DFT results

BEEF-vdW run on Mn2ReFeB4 (Pm) finished: total magnetic moment per atom = 0.7 μB/atom
TASK run on Na2Rh (Fm-3m), 2 GPa (remark: doubtful: the run may have ended in a false, metastable or unconverged electronic or spin state) finished: total magnetic moment per atom = 0.0 μB/atom
TM run on Ti2V4CN5 (P3m1) finished: total magnetic moment per atom = 0.2 μB/atom
DFT (r2SCAN) run on Pt2RhCu3 (P4/mmm) finished: total magnetic moment per atom = 0.2 μB/atom
hybrid DFT (HSE06) run on Rb2MoI4Br2 (I4/mmm) finished: total magnetic moment per atom = 0.2 μB/atom
r2SCAN-L run on D03 Mn3Ga (remark: not the ground state) finished: total magnetic moment per atom = 1.5 μB/atom [measured: Mn3Ga (cubic D0_3, Fm-3m): saturation moment per atom = 0.133 μB (film, 300 K, on V-buffered MgO, possible atomic disorder)]
DFT (LDA) run on CuSiSO2 (Pmc21), 4 GPa (remark: doubtful) finished: total magnetic moment per atom = 0.0 μB/atom
HSE03 run on Mg3Co2Ga (P4/mmm) (remark: doubtful: it relaxed to a cell whose proportions differ from the given one's by over 8%) finished: total magnetic moment per atom = 0.6 μB/atom
DFT (r2SCAN) run on MnAu2 (I4/mmm) finished: total magnetic moment per atom = 1.4 μB/atom [measured: saturation moment per atom = 1.13 μB (tetragonal, in a saturating field, field-induced ferromagnetic state, fields up to 300 kOe, pulsed-field magnetization)]
DFT (PBEsol) run on wolframite-type NiMoO4, biaxial ε_∥ = -3%, (001) plane (remark: not the ground state) finished: total magnetic moment per atom = 0.3 μB/atom
DFT (r2SCAN) run on MnGa4 (Im-3m), biaxial ε_∥ = -1%, (111) plane finished: total magnetic moment per atom = 0.0 μB/atom
hybrid DFT (HSE06) run on YMn2SiP (I4mm) finished: total magnetic moment per atom = 1.4 μB/atom